DFT (PBEsol) gives the 180° domain wall on the (10-10) plane in wurtzite ZnSe (the zigzag inversion boundary IDB*) (remark: not checked against measurements) a domain-wall energy of 134.2 mJ/m², an activation energy per unit area for moving the entire domain wall one step of 241.2 mJ/m² and a polarization jump across the domain wall of 116.8 μC cm⁻².
HSE06 on r2SCAN geometries predicts that an O atom (bonded to 2 Ga and 2 Zn; 3.40 Å from the defect) at interstitial H (charge -1; as a hydroxyl; nearest metals Zn at 2.4 Å, Ga at 2.6 Å, In at 2.6 Å, In at 2.9 Å and Zn at 3.2 Å) in InGaZnO<sub>4</sub> in the amorphous state (remark: such values missed their lab check; a learned potential made the glass; it may ionize in a larger cell; metals trap two of the electrons, and in HSE06 such forms are almost never as stable as charge +1; includes a lasting rearrangement of the glass) has a nuclear quadrupole coupling constant C_Q of ¹⁷O of 2.13 MHz.
optB88-vdW//rev-vdW-DF2 predicts that HCO* → CO* + H* on Ni(111) (remark: not checked against measurements) has a Δ<sub>r</sub>E for separately adsorbed species of -1.21 eV.
PBE0-D3(BJ)//ωB97X-D3(BJ) predicts that the gas-phase dissociative ionization e⁻ + YH(vinyl)2 → YH(vinyl) + C2H3⁺ + 2 e⁻ (remark: not checked against measurements) has a reaction threshold energy from thermochemistry at 0 K of 12.10 eV.
transition-state theory on r2SCAN+rVV10 gives the reaction [C6H6N]* + Mo(C6H6)2 → [C6H6N]Mo(C6H6)* + C6H6 at a full inhibitor layer of aniline (bound by aniline → C6H6N* + ½ H2; 4.5 per nm²), less one molecule per cell, on bare (100) face of TiN (1.78 nm² cell, gas at 10 Pa) (remark: not checked against measurements; a structure isn't fully relaxed; an unconfirmed saddle; other bonds change too; with estimated vibrations) a log10(net TOF / s⁻¹) at 150 °C, without competing reactions of -14.2, a log10(net TOF / s⁻¹) at 250 °C, without competing reactions of -11.5 and a log10(net TOF / s⁻¹) at 350 °C, without competing reactions of -9.6.
CCSD(T)-corrected RPA+rSE//r2SCAN+rVV10 predicts that AlMe3 adsorbed on α-cristobalite SiO2(101) with 4.9 single silanols per nm² (coverage 0.61 per nm², intact) (remark: not checked against measurements; counts from the monomer, though the vapour can be largely dimers) has an E<sub>ads</sub> (negative for stable adsorption) of -1.07 eV.
HSE06 on r2SCAN+rVV10 geometries predicts that polar o-Hf<sub>0.5</sub>Zr<sub>0.5</sub>O<sub>2</sub> with 9.38% of the cations replaced by Cd and 4.69% of the O sites left vacant as compensation (stress-free, one quasi-random Zr15Hf14Cd3O61 cell) (remark: not checked against measurements; the polar phase is strongly distorted; a more distorted form of the stress-free polar phase is lower) has a computed VBM–CBM gap (counting any defect levels) of 4.85 eV.
ωB97M-V/C-PCM//B3LYP-D4 gives the aqueous cleavage of the Si-O bond of Si(OH)3-OSiH3 (a cluster model of SiO2) by water (1 further explicit water, in pure water, an alternative to the lowest path found, associative path) (remark: this method missed its lab check) a ΔG‡(25 °C, largest rise from reactants or any earlier minimum) of 117.3 kJ mol⁻¹.